Relaxed structures from a DFT study of vanadium (V, which isn't a vacancy) on Si's site in SiC (F-43m); 3C polytype

They can include metastable forms, forms that only their symmetry keeps from distorting, and reference structures, such as a clean host or a free molecule. Many lattices were held, and may come from another functional. Learned potentials proposed many of the starting structures, and made any amorphous part.

A supercell with the defect (108 C, 107 Si and 1 V atoms, net moment 1 μB), relaxed in HSE06:
216
Lattice="0 13.0701 0 -13.0701 0 0 0 0 13.0701" pbc="T T T"
Si -8.71 0 0
Si -4.36 0 0
V 0.001 0.001 -0.001
Si -6.535 2.179 0
Si -2.195 2.191 0.004
Si -8.707 4.362 -0.001
Si -4.363 4.362 0.001
Si 0 4.357 0
Si -10.892 6.535 0
Si -6.535 6.535 0
Si -2.178 6.535 0
Si -8.707 8.708 0.001
Si -4.362 8.708 -0.001
Si 0 8.713 0
Si -10.876 10.878 0.004
Si -6.535 10.891 0
C -11.921 1.127 1.127
C -7.623 1.09 1.09
C -3.276 1.093 1.093
C -9.79 3.278 1.089
C -5.449 3.27 1.091
C -1.09 3.269 1.09
C -11.981 5.445 1.089
C -7.622 5.449 1.09
C -3.268 5.447 1.09
C -9.802 7.623 1.09
C -5.448 7.621 1.09
C -1.09 7.625 1.089
C -11.98 9.801 1.09
C -7.621 9.8 1.091
C -3.28 9.792 1.089
C -1.148 11.944 1.126
C -9.795 11.977 1.093
C -5.447 11.98 1.09
Si -6.535 0 2.179
Si -2.194 0.004 2.191
Si -8.71 2.18 2.18
Si -4.362 2.181 2.181
Si -0.001 2.182 2.183
Si -10.889 4.358 2.178
Si -6.536 4.359 2.18
Si -2.179 4.358 2.18
Si -8.713 6.535 2.179
Si -4.357 6.535 2.179
Si 0 6.535 2.178
Si -10.891 8.712 2.18
Si -6.534 8.711 2.18
Si -2.181 8.712 2.178
Si -8.708 10.889 2.181
Si -4.36 10.89 2.18
Si 0 10.888 2.182
Si -10.876 13.066 2.191
C -9.79 1.089 3.278
C -5.449 1.09 3.27
C -1.09 1.09 3.269
C -11.979 3.272 3.272
C -7.624 3.27 3.269
C -3.268 3.268 3.268
C -9.802 5.446 3.268
C -5.446 5.446 3.269
C -1.09 5.447 3.268
C -11.981 7.623 3.268
C -7.624 7.624 3.269
C -3.268 7.624 3.269
C -9.802 9.802 3.268
C -5.446 9.8 3.269
C -1.091 9.798 3.272
C -11.98 11.979 3.268
C -7.621 11.979 3.27
C -3.28 11.981 3.278
Si -8.708 -0.001 4.362
Si -4.362 0.001 4.362
Si 0 0 4.357
Si -10.889 2.178 4.358
Si -6.536 2.18 4.358
Si -2.179 2.18 4.358
Si -8.713 4.358 4.358
Si -4.357 4.358 4.358
Si 0 4.359 4.359
Si -10.891 6.535 4.357
Si -6.535 6.535 4.358
Si -2.179 6.535 4.357
Si -8.713 8.712 4.358
Si -4.357 8.712 4.358
Si 0 8.711 4.358
Si -10.891 10.89 4.358
Si -6.534 10.89 4.359
Si -2.181 10.892 4.358
C -11.981 1.089 5.445
C -7.622 1.09 5.449
C -3.268 1.09 5.447
C -9.802 3.269 5.446
C -5.446 3.269 5.446
C -1.09 3.268 5.447
C -11.98 5.447 5.447
C -7.624 5.446 5.446
C -3.268 5.446 5.446
C -9.802 7.624 5.446
C -5.446 7.624 5.446
C -1.09 7.623 5.447
C -11.981 9.802 5.446
C -7.624 9.801 5.446
C -3.268 9.801 5.446
C -9.802 11.98 5.447
C -5.448 11.98 5.449
C -1.09 11.981 5.445
Si -10.892 0 6.535
Si -6.535 0 6.535
Si -2.178 0 6.535
Si -8.713 2.179 6.535
Si -4.357 2.179 6.535
Si 0 2.178 6.535
Si -10.891 4.357 6.535
Si -6.535 4.358 6.535
Si -2.179 4.357 6.535
Si -8.713 6.535 6.535
Si -4.357 6.535 6.535
Si 0 6.535 6.535
Si -10.891 8.713 6.535
Si -6.535 8.712 6.535
Si -2.179 8.713 6.535
Si -8.713 10.89 6.535
Si -4.357 10.89 6.535
Si 0 10.892 6.535
C -9.802 1.09 7.623
C -5.448 1.09 7.621
C -1.09 1.089 7.625
C -11.981 3.268 7.623
C -7.624 3.269 7.624
C -3.268 3.269 7.624
C -9.802 5.446 7.624
C -5.446 5.446 7.624
C -1.09 5.447 7.623
C -11.98 7.623 7.623
C -7.624 7.624 7.624
C -3.268 7.624 7.624
C -9.802 9.801 7.624
C -5.446 9.801 7.624
C -1.09 9.802 7.623
C -11.981 11.981 7.625
C -7.622 11.98 7.621
C -3.268 11.98 7.623
Si -8.707 0.001 8.708
Si -4.363 -0.001 8.708
Si 0 0 8.713
Si -10.891 2.18 8.712
Si -6.534 2.18 8.711
Si -2.181 2.178 8.712
Si -8.713 4.358 8.712
Si -4.357 4.358 8.712
Si 0 4.359 8.711
Si -10.891 6.535 8.713
Si -6.535 6.535 8.712
Si -2.179 6.535 8.713
Si -8.713 8.712 8.712
Si -4.357 8.712 8.712
Si 0 8.711 8.711
Si -10.889 10.892 8.712
Si -6.536 10.89 8.711
Si -2.179 10.89 8.712
C -11.98 1.09 9.801
C -7.621 1.091 9.8
C -3.28 1.089 9.792
C -9.802 3.268 9.802
C -5.446 3.27 9.8
C -1.091 3.272 9.798
C -11.981 5.447 9.802
C -7.624 5.446 9.801
C -3.268 5.446 9.801
C -9.802 7.624 9.801
C -5.446 7.624 9.801
C -1.09 7.623 9.802
C -11.98 9.798 9.798
C -7.623 9.8 9.8
C -3.268 9.802 9.802
C -9.79 11.981 9.792
C -5.449 11.979 9.8
C -1.09 11.98 9.801
Si -10.875 0.004 10.878
Si -6.535 0 10.891
Si -8.708 2.181 10.889
Si -4.36 2.18 10.89
Si 0 2.182 10.888
Si -10.891 4.358 10.89
Si -6.534 4.359 10.89
Si -2.181 4.358 10.892
Si -8.713 6.535 10.89
Si -4.357 6.535 10.891
Si 0 6.535 10.892
Si -10.889 8.712 10.892
Si -6.536 8.711 10.89
Si -2.179 8.712 10.89
Si -8.71 10.89 10.89
Si -4.362 10.889 10.889
Si 0 10.887 10.888
Si -2.195 13.066 10.879
C -1.149 1.127 11.943
C -11.921 11.943 11.943
C -9.795 1.093 11.977
C -5.447 1.09 11.98
C -11.98 3.269 11.98
C -7.621 3.27 11.979
C -3.28 3.278 11.981
C -9.802 5.447 11.98
C -5.448 5.449 11.98
C -1.09 5.445 11.981
C -11.98 7.625 11.981
C -7.622 7.621 11.98
C -3.268 7.623 11.98
C -9.79 9.792 11.981
C -5.449 9.8 11.979
C -1.09 9.801 11.98
C -7.623 11.98 11.98
C -3.276 11.977 11.977
Si -10.875 2.192 13.066
Si -2.194 10.879 13.066
